formula, symmetry, system, method, result
BN, F-43m, "Si on B's site at the perfect screw dislocation, Burgers vector 1/2⟨110⟩, line along ⟨110⟩, lowest core structure found, one defect per 10.2 Å of line", DFT-r2SCAN, "nearest-neighbour distance of Si in the bulk, charge state +1 1.68 Å; Lowdin charge of Si, bulk defect in charge state +1 1.62 e"
Au, Fm-3m, "substitutional Si on the Au site at the 1/2⟨110⟩ 60° dislocation, b = 1/2⟨110⟩, ξ ∥ ⟨110⟩, (111) glide plane, defect repeated periodically every 8.7 Å along the line", DFT-PBEsol, "nearest-neighbor distance of Si at the dislocation core 2.62 Å; Löwdin atomic charge of Si at the dislocation core -0.70 e; lowest-energy site to core center distance 3.4 Å; excess Voronoi volume of the lowest-energy site, evaluated in the undecorated dislocation core -1.3 %"
InP, F-43m, "Si on P's site at the perfect screw dislocation, Burgers vector 1/2⟨110⟩, line along ⟨110⟩, core structure: glide set, reconstructed with a double period, one defect per 16.7 Å of line", DFT-r2SCAN, "nearest-neighbour distance of Si in the bulk, charge state -1 2.53 Å; Lowdin charge of Si, bulk defect in charge state -1 -0.29 e"
aluminum arsenide AlAs, F-43m, "Si substituting for Al at the Al core of a 30° Shockley partial, Burgers vector 1/6⟨112⟩, line along ⟨110⟩, glide plane (111), core structure: glide set, with its core atoms paired along the line, one defect per 16.1 Å of line", DFT-r2SCAN, "nearest-neighbour distance of Si in the bulk, charge state +1 2.39 Å; Lowdin charge of Si, bulk defect in charge state +1 0.41 e"
gallium arsenide GaAs, F-43m, "Si substituting for Ga at the As core of the full 60° dislocation, Burgers vector 1/2⟨110⟩, line along ⟨110⟩, glide plane (111), core structure: glide set, with a 5/7 ring and a single period, one defect per 16.0 Å of line", DFT-r2SCAN, "Si nearest-neighbour distance at the dislocation core (q = +1) 2.33 Å; Löwdin Q(Si), core site, charge state +1 0.37 e; core-centre distance of the minimum-energy site, charge +1 3.0 Å; Voronoi excess volume, before segregation, of its most favourable core site at charge +1 -6.3 %"